Calculated properties

Calculations on Ni2Ag6Na8O9 (space group P-3) with PBE+U yield a largest local spin magnetic moment μ_spin of 1.780 μ_B. With GGA-PBE, we obtain for KTi2TaO6 (space group P4mm) (at 15 GPa) (remark: not the ground state) a volume strain ε_V of -18.75 %. With GGA-PBEsol, we obtain for Sn5Ge3Si4 (space group P3m1) (ε_[1-100] = -4.5%, uniaxial) (remark: doubtful) an E_strain of 12.76 meV atom⁻¹. When Ni (Fm-3m) is measured, the saturation moment per atom is 0.604 μB (fcc, 0 K). With GGA-PBEsol, we obtain for Ni a magnetization M of 0.7 Bohr magnetons per atom.